Crystal	Case	Theory	Remark	Result
unsupported (001) nanosheet comprising 2 cationic layers of antipolar Pbca-ZrO2	bare slab, Miller indices for a 10.1 × 5.3 × 5.1 Å cell	HSE06 on r2SCAN+rVV10 geometries	not checked against measurements; the film left that phase as it relaxed, and what it became depends on the search; the k-mesh can miss a band edge	ionization energy averaged over both surfaces 8.23 eV; χ (mean of both faces) 2.75 eV; computed energy band gap (counting any surface states) 5.48 eV
polar o-phase (Pca21) Hf0.5Zr0.5O2 (101) film with 8 layers of metal ions and vacuum on both sides	P_s along c, interleaved Hf and Zr atomic layers, double-sided H2O adsorption, 4 per side per 37 Å² cell	r2SCAN+rVV10	not checked against measurements; it may have no barrier to the lower form; some molecules are loosely bound and turn easily; sensitive to the arrangement of H; only metastable; the k-mesh can miss a band edge	ionization energy (IE) of the surface toward which the polarization points 3.72 eV; ionization energy of the negative polar surface 5.96 eV
a free-standing (010) film of 4 cation layers cut from monoclinic (P21/c) HfO2	bare	one-shot HSE06 on r2SCAN+rVV10 orbitals and geometries	this method missed its lab check; it may have no barrier to the lower form; only metastable; the k-mesh can miss a band edge	ionization energy from the bulk VBM averaged over both surfaces 8.88 eV